Relaxed structures from a DFT study of Ga on Al's site near the interface of amorphous Al2O3 on amorphous InGa3Zn2O8

They can include metastable forms and reference structures, such as a clean host or a free molecule. Learned potentials proposed many of the starting structures, and made any amorphous part.

A periodic cell (Al51Ga31In10O158Zn20, charge -1, net moment 1 μB), relaxed in r2SCAN:
270
Lattice="11 0 0 0 11 0 0 0 25.3497" pbc="T T T"
Ga 8.36 3.91 0.219
O 7.865 9.379 0.208
O 0.282 9.902 0.266
In 2.5 3.9 0.436
Zn 7.577 0.34 0.716
Zn 3.6 0.674 0.682
O 5.595 7.187 0.709
Ga 9.581 9.09 0.919
Ga 5.53 5.231 0.959
Ga 3.429 7.342 1.003
O 3.673 5.468 1.149
O 8.943 5.47 1.136
O 5.771 3.193 1.197
O 1.506 7.726 1.19
In 10.98 6.186 1.257
O 8.974 2.822 1.592
O 2.982 2.284 1.669
Zn 10.918 2.856 1.695
O 3.289 10.085 1.707
O 0.351 0.974 1.756
Zn 1.431 9.715 1.897
O 8.98 10.559 2.114
O 6.265 0.352 2.164
O 0.793 4.45 2.307
O 9.856 7.799 2.317
Ga 6.027 2.096 2.611
Zn 8.29 6.403 2.75
O 5.998 5.508 2.792
O 3.922 7.811 2.778
O 7.244 8.003 3.066
Ga 10.274 0.372 3.168
Zn 8.71 3.663 3.275
Ga 5.615 7.285 3.334
Ga 3.842 9.848 3.435
Ga 2.815 2.008 3.454
In 7.281 10.016 3.462
O 0.373 9.827 3.594
O 0.939 6.711 3.839
O 4.638 2.535 3.858
O 7.276 2.458 3.919
Zn 4.765 4.574 3.904
Ga 10.701 8.067 3.954
O 2.853 0.331 4.106
Ga 1.262 4.803 4.068
O 9.999 1.89 4.249
O 8.723 5.247 4.28
Zn 2.779 7.133 4.324
O 5.412 9.757 4.378
O 1.747 2.945 4.573
O 3.097 5.215 4.665
O 8.686 10.695 4.889
O 2.951 8.907 5.034
Zn 1.601 10.341 5.128
Ga 8.303 1.534 5.195
O 5.169 7.217 5.161
Ga 5.473 2.448 5.564
O 5.897 4.258 5.608
O 10.033 7.999 5.633
O 0.512 4.706 5.811
Zn 10.701 2.907 5.857
Ga 4.627 8.852 5.969
O 6.644 1.131 6.08
In 7.816 4.999 6.187
Zn 4.812 5.85 6.407
O 8.742 2.881 6.479
In 2.429 3.872 6.542
Zn 10.75 6.331 6.592
O 4.03 2.432 6.731
In 9.128 9.584 6.677
O 0.557 10.294 6.693
O 4.543 10.45 6.984
O 7.089 9.159 7.183
O 0.943 2.459 7.427
Ga 6.325 10.815 7.383
O 9.186 5.752 7.48
O 1.335 7.054 7.48
O 6.327 6 7.645
Zn 1.516 0.6 7.743
O 3.649 5.096 7.747
O 4.227 8.047 7.774
Ga 0.857 8.75 7.78
O 8.83 0.263 8.056
Ga 4.438 1.923 8.445
In 8.034 2.238 8.465
O 10.116 8.89 8.494
O 6.126 1.177 8.687
Zn 2.908 6.721 8.689
Ga 3.869 9.788 8.664
In 6.199 7.823 8.762
O 3.145 0.736 8.891
Ga 5.461 4.832 8.949
O 2.041 9.517 8.911
O 7.135 4.007 9.143
Ga 0.372 2.737 9.207
Zn 8.783 5.141 9.244
O 9.65 3.23 9.511
O 5.499 9.705 9.617
O 0.249 0.872 9.705
O 4.516 3.293 9.664
O 1.649 3.957 9.771
Ga 9.592 10.916 9.753
Ga 9.517 7.916 9.932
O 4.875 6.31 9.957
O 7.793 7.321 9.989
O 10.093 6.237 10.347
Zn 1.903 0.038 10.355
Zn 6.309 0.24 10.553
O 8.213 0.99 10.556
O 2.171 6.951 10.625
Ga 3.094 3.349 10.813
O 9.806 9.48 11.007
In 0.798 5.418 11.11
O 3.008 9.827 11.328
O 2.466 1.76 11.521
In 9.132 2.587 11.634
Zn 7.846 6.31 11.732
Ga 4.426 6.384 11.749
O 0.037 3.49 11.909
Ga 2.211 8.318 11.903
O 5.329 1.033 12.049
O 3.524 4.686 12.038
O 8.261 4.474 12.175
O 6.08 6.896 12.416
Zn 3.674 0.201 12.512
O 10.291 1.11 12.848
Ga 1.077 1.575 12.783
Ga 9.856 9.114 12.852
O 3.504 7.487 12.986
O 8.514 7.83 12.984
O 0.655 8.374 13.016
O 0.635 5.707 13.216
Ga 6.186 1.872 13.397
O 1.968 0.088 13.502
Ga 6.748 8.238 13.536
O 8.028 2.133 13.634
O 5.979 3.686 13.66
Ga 0.048 4.064 13.7
Zn 4.095 4.144 13.765
Al 7.804 4.098 13.838
O 6.589 10.036 13.778
O 1.365 2.84 14.069
Al 0.724 7.08 14.265
O 9.719 10.03 14.447
Ga 9.452 0.952 14.589
O 9.501 4.076 14.662
O 7.492 5.616 14.801
Al 3.759 7.511 14.816
O 4.219 5.713 15.023
O 5.53 1.368 15.114
O 5.781 7.626 15.097
O 3.387 9.313 15.091
Al 2.024 10.488 15.131
O 2.106 6.796 15.266
O 10.361 7.282 15.331
Al 6.498 10.852 15.308
O 3.323 3.44 15.521
Al 5.885 5.803 15.638
Al 8.801 6.485 15.717
Al 1.488 2.52 15.85
O 8.087 0.383 15.918
O 10.567 1.927 15.888
Al 2.58 5.141 15.892
Al 9.979 8.998 15.949
O 2.325 0.962 16.047
O 0.71 9.665 16.04
O 0.892 4.289 16.131
O 8.299 8.208 16.094
Al 4.826 2.702 16.167
Al 9.869 3.58 16.422
O 5.857 4.13 16.483
O 5.776 9.819 16.514
Al 6.626 8.224 16.738
Al 4.108 9.38 16.727
O 8.156 2.882 16.973
O 9.036 5.2 16.956
O 4.111 7.67 17.016
O 6.72 6.384 17.193
Al 7.371 4.431 17.376
Al 8.05 1.219 17.485
O 2.718 5.33 17.634
O 4.396 1.95 17.664
O 2.962 10.21 17.656
O 1.633 2.538 17.813
Al 1.209 9.635 17.772
Al 2.769 1.034 17.925
O 10.268 9.123 18.104
O 10.39 3.47 18.229
Al 1.259 4.361 18.232
Al 2.958 7.002 18.163
O 1.488 7.971 18.234
O 6.622 0.624 18.335
O 9.451 0.824 18.491
O 6.936 8.558 18.464
O 0.976 0.209 18.601
Al 0.017 1.814 18.564
O 0.198 5.754 18.563
Al 7.333 6.854 18.938
Al 9.552 5.076 18.962
Al 10.838 7.449 18.955
O 7.592 4.794 19.096
O 9.077 6.885 19.107
Al 5.225 1.565 19.215
Al 9.549 10.254 19.349
Al 6.468 10.075 19.391
O 3.49 0.944 19.676
O 4.817 9.363 19.66
O 3.545 6.831 19.797
O 1.944 4.269 20.035
O 6.052 2.921 20.127
O 6.043 6.457 20.095
O 8.053 10.089 20.232
O 0.551 1.895 20.277
Al 1.074 0.15 20.49
Al 6.227 4.712 20.523
O 5.808 0.474 20.628
O 2.194 9.745 20.591
O 9.874 4.712 20.681
O 0.282 7.5 20.674
Al 4.994 7.843 20.654
Al 3.869 10.478 20.684
Al 3.014 5.496 20.796
O 10.528 10.322 20.782
Al 1.393 3.061 21.225
O 4.444 4.604 21.369
Al 6.654 1.83 21.484
Al 0.136 5.833 21.541
Al 1.823 8.153 21.536
O 6.344 8.592 21.621
O 1.896 6.254 21.929
O 3.681 8.226 21.898
Al 7.7 9.581 21.899
O 8.334 2.353 21.968
O 7.267 4.889 22.029
Al 8.952 4.223 22.143
O 2.765 2.459 22.24
O 1.102 0.391 22.287
O 0.508 3.997 22.396
O 4.004 10.945 22.486
Al 10.715 10.176 22.602
Al 4.203 3.409 22.659
O 9.185 9.06 22.726
O 5.7 2.48 22.839
O 9.862 6.043 22.768
O 7.19 0.11 22.854
Al 2.57 0.839 23.048
O 0.902 8.822 23.037
Al 6.647 5.774 23.444
O 5.071 6.388 23.408
Al 8.527 1.372 23.462
Al 4.287 7.912 23.494
Al 5.461 10.809 23.531
Al 9.319 7.477 23.557
O 10.025 0.485 23.875
O 9.32 3.769 23.932
O 7.647 7.117 24.045
Al 0.086 3.977 24.072
O 5.454 9.149 24.152
O 4.089 3.5 24.419
O 2.955 8.015 24.638
O 2.157 0.57 24.703
Al 5.749 2.611 24.764
O 6.686 4.583 24.821
Al 1.127 8.388 24.784
O 5.163 0.88 24.893
O 7.576 1.928 24.86
O 0.963 5.18 24.996
O 10.338 7.706 24.991
O 0.553 2.603 25.082
Al 6.649 8.204 25.075
Al 0.445 0.758 25.234

A periodic cell (Al51Ga31In10O158Zn20), relaxed in r2SCAN:
270
Lattice="11 0 0 0 11 0 0 0 25.3497" pbc="T T T"
Ga 8.351 3.901 0.222
O 7.851 9.379 0.227
O 0.27 9.907 0.276
In 2.5 3.905 0.425
Zn 7.545 0.333 0.706
Zn 3.592 0.686 0.677
O 5.606 7.196 0.751
Ga 9.571 9.094 0.924
Ga 5.529 5.238 0.958
Ga 3.411 7.34 1.009
O 5.768 3.196 1.202
O 3.669 5.47 1.16
O 8.927 5.462 1.158
In 10.959 6.19 1.246
O 1.492 7.727 1.2
O 8.966 2.821 1.608
O 2.972 2.298 1.674
Zn 10.913 2.872 1.688
O 3.277 10.111 1.724
O 0.347 0.989 1.754
Zn 1.426 9.714 1.894
O 8.968 10.558 2.132
O 6.257 0.357 2.177
O 0.761 4.469 2.329
O 9.847 7.799 2.326
Ga 6.02 2.101 2.614
O 5.99 5.507 2.801
Zn 8.283 6.412 2.761
O 3.905 7.824 2.781
O 7.24 8 3.118
Ga 10.274 0.383 3.15
Zn 8.675 3.688 3.263
Ga 5.6 7.288 3.315
Ga 3.831 9.868 3.447
Ga 2.802 2.017 3.455
In 7.269 10.018 3.465
O 0.362 9.836 3.594
O 4.63 2.544 3.862
O 7.262 2.463 3.936
Zn 4.748 4.579 3.897
O 0.934 6.724 3.883
Ga 10.694 8.078 3.957
O 2.844 0.35 4.127
Ga 1.248 4.818 4.079
O 9.999 1.862 4.272
O 8.714 5.248 4.297
Zn 2.78 7.143 4.335
O 5.399 9.782 4.394
O 1.736 2.952 4.58
O 3.089 5.215 4.677
O 8.642 10.691 4.921
O 2.932 8.924 5.042
Zn 1.58 10.355 5.124
Ga 8.3 1.535 5.199
O 5.133 7.232 5.152
Ga 5.477 2.461 5.558
O 5.893 4.271 5.615
O 10.023 8.011 5.636
O 0.51 4.704 5.83
Zn 10.706 2.902 5.852
Ga 4.605 8.865 5.97
O 6.646 1.161 6.114
In 7.804 4.999 6.199
Zn 4.798 5.863 6.398
O 8.75 2.879 6.485
In 2.429 3.87 6.535
Zn 10.739 6.337 6.585
O 4.039 2.447 6.734
In 9.118 9.589 6.685
O 0.529 10.306 6.684
O 4.529 10.46 6.991
O 7.084 9.175 7.204
O 0.949 2.453 7.434
Ga 6.307 10.823 7.384
O 9.176 5.758 7.478
O 1.329 7.064 7.464
O 6.307 6.022 7.642
O 3.637 5.104 7.74
Zn 1.505 0.584 7.761
O 4.209 8.062 7.787
Ga 0.844 8.755 7.76
O 8.844 0.269 8.069
Ga 4.441 1.934 8.446
In 8.031 2.233 8.46
O 10.108 8.878 8.48
O 6.123 1.181 8.697
Zn 2.89 6.725 8.686
Ga 3.856 9.803 8.674
In 6.179 7.835 8.769
O 3.146 0.756 8.897
Ga 5.446 4.845 8.935
O 2.015 9.569 8.873
O 7.123 4.01 9.086
Ga 0.366 2.746 9.207
Zn 8.77 5.142 9.241
O 9.643 3.233 9.505
O 5.488 9.717 9.621
O 0.245 0.886 9.711
O 4.509 3.31 9.659
O 1.638 3.968 9.769
Ga 9.59 10.936 9.769
Ga 9.503 7.923 9.922
O 4.863 6.312 9.96
O 7.779 7.336 9.981
O 10.067 6.242 10.346
Zn 1.906 0.066 10.364
Zn 6.3 0.249 10.558
O 8.208 1.005 10.556
O 2.116 6.968 10.591
Ga 3.085 3.362 10.81
O 9.8 9.491 10.991
In 0.774 5.424 11.114
O 3.003 9.823 11.3
O 2.458 1.769 11.508
In 9.136 2.596 11.645
Zn 7.858 6.325 11.732
Ga 4.448 6.377 11.761
O 0.029 3.507 11.914
Ga 2.205 8.313 11.885
O 5.318 1.036 12.044
O 3.521 4.693 12.033
O 8.244 4.478 12.15
O 6.092 6.905 12.411
Zn 3.677 0.181 12.511
O 10.293 1.108 12.829
Ga 1.078 1.576 12.782
Ga 9.859 9.129 12.845
O 3.502 7.489 12.963
O 8.516 7.85 12.961
O 0.65 8.381 12.996
O 0.628 5.721 13.209
Ga 6.179 1.879 13.392
O 1.97 0.083 13.485
Ga 6.753 8.249 13.539
O 8.024 2.136 13.61
O 5.973 3.694 13.637
Ga 0.062 4.075 13.722
Zn 4.087 4.145 13.766
Al 7.797 4.112 13.822
O 6.585 10.048 13.766
O 1.381 2.841 14.052
Al 0.716 7.095 14.259
O 9.718 10.041 14.438
Ga 9.449 0.96 14.582
O 9.49 4.074 14.643
O 7.488 5.631 14.783
Al 3.756 7.518 14.806
O 4.216 5.722 15.008
O 5.526 1.377 15.105
O 5.775 7.636 15.086
O 3.388 9.321 15.075
Al 2.024 10.494 15.124
O 2.103 6.809 15.249
O 10.351 7.294 15.322
Al 6.494 10.86 15.301
O 3.321 3.45 15.517
Al 5.882 5.812 15.629
Al 8.791 6.498 15.716
Al 1.491 2.529 15.84
O 8.083 0.394 15.907
O 10.564 1.936 15.864
Al 2.569 5.152 15.882
Al 9.974 9.009 15.95
O 2.325 0.97 16.034
O 0.708 9.672 16.029
O 0.88 4.299 16.082
O 8.29 8.223 16.079
Al 4.823 2.711 16.165
Al 9.862 3.587 16.411
O 5.859 4.139 16.468
O 5.771 9.827 16.506
Al 6.62 8.234 16.734
Al 4.104 9.386 16.716
O 9.031 5.206 16.943
O 8.153 2.888 16.965
O 4.104 7.675 17.004
O 6.721 6.394 17.18
Al 7.368 4.436 17.37
Al 8.047 1.226 17.48
O 2.703 5.337 17.623
O 2.959 10.217 17.644
O 4.393 1.959 17.659
O 1.629 2.551 17.797
Al 1.205 9.643 17.763
Al 2.766 1.041 17.919
O 10.262 9.133 18.089
O 10.39 3.478 18.218
Al 1.259 4.366 18.248
Al 2.952 7.009 18.157
O 1.482 7.98 18.228
O 6.619 0.633 18.33
O 9.448 0.829 18.484
O 6.931 8.566 18.457
O 0.977 0.218 18.593
Al 0.013 1.821 18.561
O 0.196 5.758 18.563
Al 7.329 6.862 18.933
Al 10.836 7.456 18.949
Al 9.547 5.083 18.958
O 7.588 4.803 19.089
O 9.074 6.893 19.095
Al 5.221 1.576 19.213
Al 9.541 10.258 19.343
Al 6.465 10.086 19.383
O 3.487 0.953 19.67
O 4.817 9.371 19.664
O 3.541 6.836 19.791
O 1.946 4.272 20.036
O 6.044 2.934 20.128
O 6.041 6.467 20.092
O 8.046 10.089 20.231
O 0.551 1.901 20.271
Al 1.071 0.156 20.485
Al 6.224 4.724 20.522
O 5.805 0.485 20.627
O 2.195 9.753 20.594
O 9.866 4.721 20.678
O 0.276 7.511 20.67
Al 4.989 7.851 20.654
Al 3.868 10.491 20.681
Al 3.01 5.505 20.797
O 10.524 10.326 20.774
Al 1.389 3.064 21.226
O 4.442 4.621 21.38
Al 6.648 1.844 21.482
Al 0.127 5.844 21.535
Al 1.817 8.159 21.534
O 6.333 8.591 21.639
O 1.885 6.258 21.927
O 3.675 8.216 21.902
Al 7.691 9.582 21.898
O 8.328 2.359 21.974
O 7.261 4.897 22.032
Al 8.949 4.23 22.145
O 2.76 2.464 22.242
O 1.093 0.397 22.284
O 0.497 3.998 22.395
O 4 10.949 22.488
Al 10.709 10.18 22.596
Al 4.199 3.415 22.659
O 9.179 9.066 22.727
O 5.696 2.485 22.843
O 9.86 6.048 22.77
O 7.186 0.108 22.863
Al 2.562 0.842 23.045
O 0.895 8.827 23.04
Al 6.643 5.777 23.45
Al 8.518 1.369 23.462
O 5.067 6.395 23.459
Al 4.278 7.917 23.5
Al 5.456 10.809 23.534
Al 9.313 7.482 23.555
O 10.021 0.489 23.879
O 9.314 3.782 23.941
Al 0.08 3.985 24.069
O 7.645 7.118 24.054
O 5.441 9.152 24.167
O 4.086 3.502 24.422
O 2.149 0.575 24.702
O 2.945 8.022 24.651
Al 5.746 2.615 24.764
O 6.681 4.585 24.828
Al 1.117 8.394 24.785
O 5.167 0.881 24.903
O 7.575 1.933 24.867
O 0.958 5.183 25.002
O 10.327 7.711 24.997
O 0.548 2.613 25.085
Al 6.639 8.201 25.079
Al 0.436 0.765 25.228

A periodic cell (Al51Ga31In10O158Zn20), relaxed in HSE06:
270
Lattice="11 0 0 0 11 0 0 0 25.3497" pbc="T T T"
Ga 8.366 3.928 0.213
O 7.858 9.36 0.222
O 0.274 9.897 0.269
In 2.527 3.896 0.391
Zn 7.52 0.303 0.688
Zn 3.586 0.687 0.668
O 5.611 7.188 0.71
Ga 5.538 5.238 0.943
Ga 9.577 9.084 0.92
Ga 3.429 7.328 0.983
O 3.68 5.462 1.117
O 8.935 5.485 1.141
O 5.778 3.186 1.191
In 10.965 6.186 1.231
O 1.503 7.711 1.177
O 8.982 2.855 1.591
Zn 10.932 2.881 1.649
O 0.337 0.993 1.725
O 2.962 2.31 1.671
O 3.274 10.131 1.745
Zn 1.433 9.693 1.879
O 8.973 10.54 2.136
O 6.275 0.358 2.19
O 0.723 4.488 2.347
O 9.867 7.798 2.324
Ga 6.041 2.103 2.609
O 3.921 7.82 2.747
O 5.981 5.516 2.78
Zn 8.294 6.419 2.758
Ga 10.282 0.388 3.121
O 7.239 8.005 3.1
Zn 8.682 3.681 3.263
Ga 5.604 7.294 3.309
Ga 2.819 2.03 3.454
Ga 3.841 9.893 3.455
In 7.28 10.011 3.465
O 0.368 9.845 3.583
O 4.648 2.549 3.854
O 7.278 2.455 3.93
Zn 4.763 4.585 3.899
O 0.942 6.741 3.901
Ga 10.702 8.089 3.957
O 2.86 0.37 4.14
Ga 1.253 4.831 4.078
O 10.004 1.832 4.278
O 8.692 5.246 4.293
Zn 2.798 7.146 4.293
O 5.411 9.763 4.384
O 1.754 2.967 4.575
O 3.095 5.219 4.662
O 8.607 10.678 4.947
O 2.949 8.928 5.011
O 5.126 7.223 5.139
Zn 1.587 10.346 5.111
Ga 8.3 1.524 5.199
Ga 5.473 2.465 5.558
O 5.901 4.27 5.614
O 10.026 8.035 5.633
O 0.518 4.705 5.823
Zn 10.704 2.908 5.858
Ga 4.605 8.854 5.957
O 6.638 1.171 6.113
In 7.805 4.983 6.189
Zn 4.805 5.866 6.41
O 8.749 2.865 6.484
In 2.431 3.873 6.521
Zn 10.743 6.347 6.58
O 4.044 2.457 6.737
In 9.11 9.585 6.699
O 0.576 10.308 6.699
O 4.536 10.445 6.98
O 7.093 9.184 7.233
O 0.956 2.478 7.447
Ga 6.304 10.826 7.37
O 9.173 5.742 7.453
O 1.308 7.08 7.492
O 3.62 5.102 7.729
O 6.306 6.017 7.654
Zn 1.501 0.61 7.772
O 4.219 8.053 7.772
Ga 0.848 8.773 7.79
O 8.861 0.273 8.077
Ga 4.445 1.932 8.445
In 8.041 2.223 8.466
O 10.106 8.887 8.489
O 6.125 1.171 8.693
Zn 2.878 6.718 8.685
Ga 3.864 9.791 8.656
In 6.175 7.83 8.774
O 3.156 0.746 8.884
Ga 5.453 4.842 8.946
O 2.041 9.541 8.909
O 7.124 3.994 9.068
Ga 0.371 2.748 9.223
Zn 8.78 5.133 9.218
O 9.645 3.221 9.508
O 5.476 9.704 9.624
O 0.263 0.882 9.703
O 4.496 3.309 9.651
O 1.631 3.964 9.81
Ga 9.604 10.94 9.776
Ga 9.491 7.927 9.926
O 4.869 6.303 9.968
O 7.775 7.326 9.979
O 10.066 6.247 10.336
Zn 1.94 0.065 10.369
Zn 6.298 0.245 10.559
O 8.225 1.006 10.562
O 2.122 6.941 10.622
Ga 3.089 3.358 10.827
O 9.793 9.487 10.999
In 0.751 5.427 11.125
O 2.986 9.812 11.347
O 2.459 1.765 11.529
In 9.14 2.589 11.659
Zn 7.846 6.319 11.747
Ga 4.447 6.367 11.769
O 0.007 3.521 11.919
Ga 2.209 8.291 11.909
O 3.565 4.671 12.046
O 5.339 1.016 12.072
O 8.238 4.462 12.167
O 6.085 6.906 12.423
Zn 3.699 0.148 12.543
Ga 1.105 1.555 12.825
O 10.317 1.12 12.851
Ga 9.861 9.107 12.853
O 3.505 7.468 12.985
O 8.507 7.848 12.966
O 0.646 8.358 13.008
O 0.626 5.706 13.218
Ga 6.199 1.854 13.42
O 1.997 0.081 13.532
O 8.041 2.114 13.618
Ga 6.75 8.238 13.557
O 5.995 3.665 13.674
Ga 0.052 4.062 13.718
Zn 4.12 4.142 13.786
Al 7.807 4.095 13.841
O 6.58 10.032 13.798
O 1.374 2.846 14.074
Al 0.719 7.074 14.271
O 9.725 10.031 14.439
Ga 9.457 0.952 14.591
O 9.497 4.058 14.661
O 7.499 5.615 14.802
Al 3.757 7.497 14.832
O 4.228 5.709 15.033
O 5.538 1.361 15.128
O 5.79 7.619 15.107
O 3.396 9.3 15.095
Al 2.04 10.48 15.163
O 2.105 6.777 15.257
O 10.349 7.279 15.325
Al 6.501 10.843 15.331
O 3.334 3.437 15.526
Al 5.894 5.799 15.648
Al 8.792 6.485 15.742
O 8.091 0.383 15.918
O 10.568 1.926 15.876
Al 1.488 2.521 15.86
Al 2.584 5.13 15.9
Al 9.982 8.994 15.942
O 0.709 9.656 16.041
O 2.324 0.966 16.055
O 0.897 4.282 16.126
O 8.304 8.213 16.097
Al 4.832 2.699 16.182
Al 9.865 3.567 16.427
O 5.867 4.127 16.489
O 5.777 9.804 16.528
Al 6.634 8.217 16.75
Al 4.111 9.361 16.736
O 8.161 2.873 16.981
O 9.041 5.188 16.957
O 4.099 7.65 17.007
O 6.741 6.379 17.19
Al 7.38 4.422 17.38
Al 8.056 1.211 17.491
O 2.712 5.321 17.638
O 2.951 10.201 17.635
O 4.4 1.942 17.672
O 1.633 2.533 17.816
Al 1.201 9.624 17.776
Al 2.771 1.026 17.928
O 10.277 9.116 18.107
O 10.396 3.464 18.23
Al 1.257 4.353 18.237
Al 2.952 6.991 18.165
O 1.487 7.963 18.239
O 6.63 0.614 18.339
O 9.463 0.818 18.486
O 6.933 8.54 18.475
O 0.982 0.201 18.604
Al 0.025 1.809 18.57
O 0.2 5.744 18.572
Al 7.339 6.839 18.945
Al 9.556 5.071 18.965
Al 10.841 7.44 18.958
O 7.593 4.79 19.098
O 9.082 6.874 19.101
Al 5.231 1.549 19.219
Al 9.56 10.251 19.345
Al 6.472 10.062 19.401
O 4.813 9.359 19.648
O 3.499 0.925 19.672
O 3.555 6.82 19.791
O 1.951 4.265 20.038
O 6.053 2.913 20.132
O 6.051 6.447 20.103
O 8.065 10.084 20.224
O 0.563 1.887 20.278
Al 1.077 0.142 20.489
Al 6.229 4.703 20.526
O 5.82 0.466 20.63
Al 4.998 7.839 20.641
O 2.192 9.737 20.595
O 9.872 4.708 20.685
O 0.282 7.491 20.676
Al 3.865 10.461 20.68
Al 3.021 5.491 20.796
O 10.532 10.317 20.78
Al 1.401 3.056 21.221
O 4.448 4.598 21.378
Al 6.664 1.824 21.48
Al 0.142 5.824 21.534
Al 1.821 8.143 21.531
O 6.343 8.608 21.597
O 1.9 6.252 21.922
O 3.684 8.22 21.888
Al 7.705 9.581 21.887
O 8.337 2.351 21.974
O 7.267 4.88 22.033
Al 8.953 4.22 22.144
O 2.766 2.449 22.239
O 1.099 0.38 22.285
O 0.517 3.997 22.389
O 4.005 10.94 22.48
Al 4.214 3.384 22.645
Al 10.716 10.168 22.593
O 9.186 9.057 22.72
O 5.706 2.453 22.84
O 9.878 6.035 22.772
O 7.2 0.102 22.852
Al 2.567 0.827 23.036
O 0.898 8.813 23.036
Al 6.649 5.773 23.439
O 5.083 6.406 23.425
Al 8.526 1.364 23.46
Al 9.329 7.474 23.543
Al 4.29 7.923 23.484
Al 5.466 10.813 23.512
O 10.026 0.479 23.87
O 9.324 3.773 23.935
O 7.657 7.114 24.027
Al 0.089 3.977 24.056
O 5.461 9.153 24.138
O 4.104 3.481 24.405
O 2.96 8.028 24.639
O 2.153 0.565 24.691
Al 5.763 2.594 24.759
O 6.692 4.589 24.824
Al 1.124 8.388 24.777
O 5.176 0.863 24.9
O 7.581 1.914 24.861
O 0.967 5.154 25.012
O 10.335 7.706 24.989
Al 6.649 8.192 25.049
O 0.562 2.601 25.059
Al 0.44 0.756 25.209
